| compound | case | method | remark | result |
|---|---|---|---|---|
| amorphous oxide with a metal composition of In:Ga:Zn = 3:1:1 | O atom (bonded to 3 In and 1 Ga; 3.45 Å from the defect) at an O vacancy holding one H (charge +1; as H on metal; the missing O was bonded to 2 In, 1 Ga and 1 Zn; nearest metals Ga at 1.7 Å, In at 2.2 Å, In at 2.3 Å, Zn at 2.7 Å and Ga at 3.2 Å) | HSE06 on r2SCAN geometries | such values missed their lab check; a learned potential made the glass; includes a lasting rearrangement of the glass | ¹⁷O quadrupole coupling C_Q (eQV_zz/h) -1.89 MHz |
| amorphous In-Ga-Zn oxide (In:Ga:Zn = 1:2:1) | O atom (bonded to 2 In and 2 Ga; 2.86 Å from the defect) at an O vacancy holding one H (charge -1; as H on metal; the missing O was bonded to 1 In and 2 Ga; nearest metals Ga at 1.9 Å, In at 2.0 Å, Ga at 2.5 Å, Zn at 2.7 Å and In at 3.1 Å) | HSE06 on r2SCAN geometries | such values missed their lab check; a learned potential made the glass; metals trap two of the electrons, and in HSE06 such forms are almost never as stable as charge +1; includes a lasting rearrangement of the glass | ¹⁷O quadrupole coupling C_Q (eQV_zz/h) -2.29 MHz |
| amorphous oxide with a metal composition of In:Ga:Zn = 1:4:1 | O atom (bonded to 2 Ga and 1 Zn at 1.79 to 1.97 Å), pristine structure from quench run 6 | r²SCAN | such values missed their lab check; a learned potential made the glass; the sign means little, as η is near 1 | ¹⁷O quadrupole coupling C_Q (eQV_zz/h) 3.89 MHz; electric-field-gradient (EFG) asymmetry η 0.99 |
| amorphous oxide with a metal composition of In:Ga:Zn = 3:2:1 | O atom (bonded to 2 In, 1 Ga and 1 Zn at 1.85 to 2.43 Å), pristine structure from quench run 8 | r²SCAN | such values missed their lab check; a learned potential made the glass | ¹⁷O quadrupole coupling C_Q (eQV_zz/h) -3.30 MHz; electric-field-gradient (EFG) asymmetry η 0.65 |
| amorphous In-Ga-Zn oxide (In:Ga:Zn = 4:1:1) | O atom (of a hydroxyl; neighbours In at 2.11 Å (which has 6 O), In at 2.29 Å (6 O), In at 2.38 Å (6 O); H at 0.980 Å; 0.98 Å from the defect) at interstitial H (charge +1; as a hydroxyl; nearest metals In at 2.4 Å, In at 2.6 Å, In at 2.7 Å, Ga at 2.8 Å and Ga at 2.8 Å) | LAK on r2SCAN geometries | such values missed their lab check; a learned potential made the glass; includes a lasting rearrangement of the glass | ¹⁷O quadrupole coupling C_Q (eQV_zz/h) -5.55 MHz; electric-field-gradient (EFG) asymmetry η 0.48 |
| amorphous oxide with a metal composition of In:Ga:Zn = 5:1:6 | O atom (bonded to 1 In, 1 Ga and 1 Zn at 1.82 to 2.10 Å), pristine structure from quench run 6 | r²SCAN | such values missed their lab check; a learned potential made the glass | ¹⁷O quadrupole coupling C_Q (eQV_zz/h) 5.31 MHz; electric-field-gradient (EFG) asymmetry η 0.45 |
| amorphous In-Ga oxide (In:Ga = 3:1) | O atom (bonded to 3 In and 1 Ga; 2.97 Å from the defect) at interstitial H (charge -1; as a hydroxyl; nearest metals In at 2.4 Å, Ga at 2.6 Å, In at 2.6 Å, In at 2.7 Å and In at 2.8 Å) | r²SCAN | such values missed their lab check; a learned potential made the glass; it may ionize in a larger cell; metals trap two of the electrons, and in HSE06 such forms are almost never as stable as charge +1 | ¹⁷O quadrupole coupling C_Q (eQV_zz/h) -2.50 MHz; electric-field-gradient (EFG) asymmetry η 0.78 |
| non-crystalline Ga-Zn oxide of metal composition Ga:Zn = 2:1 | O atom (bonded to 2 Ga and 2 Zn at 1.88 to 2.13 Å) (the lower in coupling of 2 such), pristine structure from quench run 3 | r²SCAN | such values missed their lab check; a learned potential made the glass | ¹⁷O quadrupole coupling C_Q (eQV_zz/h) -2.60 MHz; electric-field-gradient (EFG) asymmetry η 0.18 |
| non-crystalline In-Zn oxide of metal composition In:Zn = 1:2 | O atom (bonded to 1 In and 3 Zn at 1.94 to 2.16 Å), pristine structure from quench run 3 | r²SCAN | such values missed their lab check; a learned potential made the glass | ¹⁷O quadrupole coupling C_Q (eQV_zz/h) -1.14 MHz; electric-field-gradient (EFG) asymmetry η 0.63 |
| non-crystalline In-Ga oxide of metal composition In:Ga = 2:1 | O atom (bonded to 1 In and 2 Ga; 2.71 Å from the defect) at an O vacancy holding one H (charge -1; as H on metal; the missing O was bonded to 1 In and 2 Ga; nearest metals Ga at 1.7 Å, Ga at 1.9 Å, In at 1.9 Å, In at 3.2 Å and In at 3.3 Å) | HSE06 on r2SCAN geometries | such values missed their lab check; a learned potential made the glass; it may ionize in a larger cell; metals trap two of the electrons, and in HSE06 such forms are almost never as stable as charge +1 | ¹⁷O quadrupole coupling C_Q (eQV_zz/h) 5.77 MHz |
| non-crystalline Ga-Zn oxide of metal composition Ga:Zn = 5:1 | O atom (bonded to 3 Ga and 1 Zn; 2.68 Å from the defect) at interstitial H (charge -1; as H on metal; nearest metals Ga at 1.6 Å, Ga at 1.7 Å, Ga at 2.8 Å, Ga at 3.0 Å and Ga at 3.1 Å) | HSE06 on r2SCAN geometries | such values missed their lab check; a learned potential made the glass; usually not the lowest form at this charge | ¹⁷O quadrupole coupling C_Q (eQV_zz/h) -2.48 MHz |
| non-crystalline In-Ga oxide of metal composition In:Ga = 1:5 | O atom (bonded to 3 Ga; 3.04 Å from the defect) at interstitial H (charge -1; as a hydroxyl; nearest metals Ga at 2.2 Å, In at 2.6 Å, Ga at 2.8 Å, Ga at 2.8 Å and Ga at 3.1 Å) | HSE06 on r2SCAN geometries | such values missed their lab check; a learned potential made the glass; metals trap two of the electrons, and in HSE06 such forms are almost never as stable as charge +1; includes a lasting rearrangement of the glass | ¹⁷O quadrupole coupling C_Q (eQV_zz/h) 4.88 MHz |